DFT results

formula, symmetry, system, functional, result
mitrofanovite Pt3Te4, R-3m, "indium-on-platinum substitution (InPt) (next to 6 Te), 1 in 12", r²SCAN, a-axis lattice constant 4.032 Å; unit-cell edge length c 37.25 Å; mean dopant-site bond length (CN = 6) 2.898 Å; atomic volume change ΔΩ/Ω_0 1.998 %
Pt2AgGa, P4/mmm, "germanium-on-gallium substitution (GeGa), 1 in 8", r²SCAN, a-axis lattice constant 2.893 Å; unit-cell edge length c 7.372 Å; mean dopant-site bond length (CN = 12) 2.703 Å; atomic volume change ΔΩ/Ω_0 0.219 %
Pb2ZrTiO6, R3m, "Au substituting for Pb (site 2 of 2), 1 in 8", r²SCAN, a-axis lattice constant 5.741 Å; unit-cell edge length c 14.11 Å; mean dopant-site bond length (CN = 3) 2.148 Å; atomic volume change ΔΩ/Ω_0 -1.162 %
CdHgZn2S4, I-4, -, r²SCAN, a-axis lattice constant 5.675 Å; unit-cell edge length c 11.13 Å